Q: What does r2SCAN give for Si at the Σ7 (321)[-111] symmetric tilt grain boundary in bcc W (substituting for W, 5.32 solute atoms per nm²) (remark: the solute changed the boundary's structure)?
A: The minimum Si-W distance is 2.43 Å, the d_min(Si-Si) is 2.74 Å, the Bader-analysis charge state of the silicon solute (negative = electrons gained) is -0.48 e and the expansion normal to the boundary relative to the clean boundary is -0.22 Å.

Q: What does rev-vdW-DF2 give for cobalt cluster (n = 5) on a bare monoclinic-phase ZrO2(-111) substrate (lowest form found, unreacted with the surface) (remark: the same calculation in r2SCAN+rVV10 missed its lab check)?
A: The formation energy per metal atom (reference: bulk metal) is 1.77 eV, the per-atom atomisation energy of the adsorbed cluster into gas-phase atoms, leaving the clean slab is 3.41 eV and the binding energy relative to separate adsorbed clusters of 3 and 2 atoms (positive if bound) is 2.33 eV.

Task: estimate the ωB97X-D3(BJ) result for the protonolysis reaction MoF5 + (CH3)2NNH2 → Mo(CH3N(CH3)NH)F4 + HF in the gas phase.
Answer: new Mo–N bond length in the first product 1.98 Å, BO_Mayer(Mo–N) of the new bond in product 1 1.59, Hirshfeld partial charge on the Mo atom of the first product 0.92 e, H-F distance (new bond, second product) 0.93 Å and second-product Mayer bond order for the newly created H–F bond 0.97

Task: estimate the r2SCAN-D4//ωB97X-D3(BJ) result for the gas-phase dissociative ionization e⁻ + SeMe(tBu) → Se(tBu)⁺ + CH3 + 2 e⁻ (remark: not checked against measurements).
Answer: thermodynamic energy threshold E_thr at 0 K 10.78 eV

Q: What does RPBE//rev-vdW-DF2 give for the reaction Ni(tmeda)Cl* → Ni(tmeda)* + Cl* on Al-terminated Ni2Al3(10-11) (tmeda: tetramethylethylenediamine) (remark: this method puts whole depositions too far uphill)?
A: The reaction energy for separately adsorbed reactants and products is -0.02 eV.

Task: estimate the r2SCAN result for a substitutional scandium impurity (Sc_C) in cubic diamond (C) (net spin 1 μB at charge 0 and 0 μB at charge -1) (remark: such values missed their lab check).
Answer: emission FWHM at 0 K for electron capture in charge state 0 0.19 eV

Q: What does r2SCAN on HSE06 geometries give for the aluminum-chlorine pair (Al_Si–Cl_C) in 4H-SiC (space group P63mc, hexagonal) (4H polytype, charge +1, spin 1/2, on the hexagonal site of C and the hexagonal site of Si, about Cs symmetry, nucleus: Si with 4 C at 1.89 to 1.91 Å and 1 Si at 2.64 Å, 2.64 Å from the atom with the most spin) (remark: rough, as it's sensitive to the k-mesh; the isotropic part lacks core polarization)?
A: The ²⁹Si isotropic hf coupling (Axx + Ayy + Azz)/3 is 2.78 MHz and the A_dip(²⁹Si) (A∥ = A_iso + 2A_dip) is -1.24 MHz.

Task: estimate the HSE06 result for a magnesium-for-titanium substitution (Mg_Ti) in anatase TiO2 (net spin 1 μB at charge -1 and 0 μB at charge -2) (remark: one charge is never the lowest (negative U); the host also self-traps holes; from an extrapolated curve; such barriers missed their lab check, and real ones can be far lower).
Answer: classical activation energy for hole capture at charge -2, from the CC diagram 0.02 eV and activation barrier for capture of a hole at charge -2, Marcus model 0.04 eV